First-principles data

1. tetragonal ClMoO₅PRb (space group No. 129): r2SCAN+U shifted to the HSE06 gap onset of direct absorption at 1 per μm 2.94 eV, calculated onset above band gap 0.09 eV, onset of direct absorption at 10 per μm 4.57 eV, direct absorption at 589 nm 0.00 per μm, efficiency of an ideal solar cell 0.5 μm thick by direct absorption 2.9 %
2. rhombohedral CsI₆Np (space group No. 166): r2SCAN+U volume 49 Å³/atom
3. monoclinic La₅ScSe₆ (space group No. 12): r2SCAN+rVV10 mean Bader charge (La) 1.51 e, mean Bader charge (Sc) 1.64 e, mean Bader charge (Se) -1.53 e
4. Sr2Pd3CuSb4 (space group P-4m2): r2SCAN mean Bader basin volume (Sr) 19.6 Å³, mean Bader basin volume (Pd) 22.7 Å³, mean Bader basin volume (Cu) 16.8 Å³, mean Bader basin volume (Sb) 27.1 Å³